trigonal Rh2Co (space group P-3m1, no. 164)
functional: r²SCAN+rVV10
volume: 12.8 Å³ per atom

rhombohedral ordered PtTe0.125Se0.875 (space group R3m, no. 160)
functional: r²SCAN+D3(BJ)
volume: 20.0 Å³ per atom

orthorhombic Zr4Au2ZnHg (space group Cmmm, no. 65)
functional: PET-OMAD-S (machine-learned potential)
volume: 19.0 Å³ per atom

In2Al2PSb3 (space group Cmm2)
functional: HSE12
volume: 29.3 Å³ per atom